{"compound": "rhombohedral Ta2BaAs2O11", "space_group": "R-3m", "method": "r²SCAN", "formation energy from the elements [eV per atom]": -2.44}
{"compound": "trigonal Ga3Sr3Si2SbO14", "space_group": "P321", "method": "r²SCAN", "formation energy from the elements [eV per atom]": -2.71}
{"compound": "triclinic ordered Cu2GeTe1.5Se1.5", "space_group": "P1", "method": "MACE-MPA-0 (machine-learned potential)", "formation energy from the elements [eV per atom]": -0.18}
{"compound": "monoclinic Ga2Y3Ge2", "space_group": "C2/m", "method": "PET-OMat-S (machine-learned potential)", "formation energy from the elements [eV per atom]": -0.76}
{"compound": "Sr2B4SnPbS12", "space_group": "P-1", "method": "r²SCAN", "remark": "doubtful: it includes the strain energy of another functional's geometry", "formation energy from the elements [eV per atom]": -0.81}
{"compound": "trigonal Zn3Mg3S4Se2", "space_group": "P3m1", "method": "r2SCAN+rVV10", "formation energy from the elements [eV per atom]": -1.26}
{"compound": "monoclinic Au4Ni4PdAgSr2", "space_group": "C2", "method": "MACE-MPA-0 (machine-learned potential)", "formation energy from the elements [eV per atom]": -0.23}
{"compound": "SrCa2Zn2Si2", "space_group": "R-3m", "method": "MACE-MPA-0 (machine-learned potential)", "formation energy from the elements [eV per atom]": -0.39}
{"compound": "AgCuS6", "space_group": "C2/m", "system": "sheet, 1 layer", "method": "r2SCAN+D3(BJ)", "remark": "doubtful: the cell's symmetry or starting geometry may have kept it from a lower structure", "formation energy from the elements [eV per atom]": -0.03}
{"compound": "monoclinic ordered In0.4Al0.2Ga0.4As0.8Sb0.2", "space_group": "Cm", "method": "WC", "remark": "doubtful: it includes the strain energy of another functional's geometry", "formation energy from the elements [eV per atom]": -0.24}
{"compound": "BaRhPdSb2", "space_group": "P4/nmm", "method": "r2SCAN-L", "remark": "doubtful: it includes the strain energy of another functional's geometry", "formation energy from the elements [eV per atom]": -0.79}
{"compound": "orthorhombic Fe2Ti2Zr2As3", "space_group": "Amm2", "method": "GGA-PBEsol", "formation energy from the elements [eV per atom]": -0.85}
{"compound": "orthorhombic Co5MoCr2", "space_group": "Cmmm", "method": "HSE", "formation energy from the elements [eV per atom]": 0.95}
{"compound": "FeCo3B4", "space_group": "Pm", "method": "r2SCAN+rVV10", "remark": "doubtful: it includes the strain energy of another functional's geometry", "formation energy from the elements [eV per atom]": -0.28}
{"compound": "monoclinic B5N3As2", "space_group": "Cm", "method": "DFT-LDA", "remark": "doubtful: it includes the strain energy of another functional's geometry", "formation energy from the elements [eV per atom]": -0.38}
{"compound": "orthorhombic Ga8Au4ReMn3", "space_group": "Fmm2", "method": "r²SCAN", "remark": "doubtful: it includes the strain energy of another functional's geometry", "formation energy from the elements [eV per atom]": -0.12}
{"compound": "tetragonal RuSrSi3", "space_group": "I4mm", "method": "HSE", "remark": "doubtful: it includes the strain energy of another functional's geometry", "formation energy from the elements [eV per atom]": -0.46}
{"compound": "monoclinic AgLa3O6", "space_group": "P2/m", "method": "r²SCAN", "formation energy from the elements [eV per atom]": -2.86}
{"compound": "monoclinic Sn2SrRb2Se4", "space_group": "C2/m", "method": "DFT-LDA", "remark": "doubtful: it includes the strain energy of another functional's geometry", "formation energy from the elements [eV per atom]": -1.06}
{"compound": "orthorhombic RuSr2KO5", "space_group": "Immm", "method": "SevenNet-l3i5 (machine-learned potential)", "remark": "not the ground state", "formation energy from the elements [eV per atom]": -1.94}
{"compound": "cubic IrRuTaMg", "space_group": "F-43m", "method": "r²SCAN", "formation energy from the elements [eV per atom]": -0.63}
{"compound": "monoclinic ordered MoSe1.8Te0.2", "space_group": "Cm", "system": "two-dimensional crystal, number of layers: 1", "method": "MS-PBEl", "remark": "doubtful: it includes the strain energy of another functional's geometry", "formation energy from the elements [eV per atom]": -0.60}
{"compound": "Mg2Ag2In", "space_group": "P4/mbm", "method": "mBEEF", "remark": "doubtful: it includes the strain energy of another functional's geometry", "formation energy from the elements [eV per atom]": -0.25}
{"compound": "cubic AlFeCrW", "space_group": "F-43m", "method": "r²SCAN", "formation energy from the elements [eV per atom]": 0.05}